Computed values

Q: What does GW (G0W0@PBE) give for Cd<sub>2</sub>ZnTe<sub>3</sub> in #156 (-3.6% biaxial strain in the (0001) plane)?
A: The calculated E<sub>g</sub> is 1.11 eV.

Q: What does TPSS give for ordered Ge<sub>0.75</sub>Sn<sub>0.25</sub> in #115 (+1.2% uniaxial strain along [110])?
A: The calculated E<sub>g</sub> is 0.00 eV.

Q: What does GW (G0W0@LDA) give for galena (PbS) in #225?
A: The calculated E<sub>g</sub> is 0.68 eV.
In the lab, PbS (Fm-3m) shows a band gap of 0.41 eV (direct).

Q: What does DFT-PBEsol give for Pd<sub>3</sub>NiGe<sub>2</sub>Si<sub>2</sub> in #6?
A: The calculated E<sub>g</sub> is 0.00 eV.

Q: What does HSE06@PBE give for In4P3As in Cm?
A: The calculated E<sub>g</sub> is 1.02 eV.

Q: What does rev-vdW-DF2 give for CuSnS2 in P4mm?
A: The calculated E<sub>g</sub> is 0.00 eV.

Task: estimate the LAK result for IrCuAl<sub>4</sub> in #123.
Answer: calculated E<sub>g</sub> 0.00 eV

Task: estimate the HSE06@PBE result for a 2D slab of TlGaS<sub>2</sub> (on the lattice of TlGaSe2).
Answer: calculated E<sub>g</sub> 1.50 eV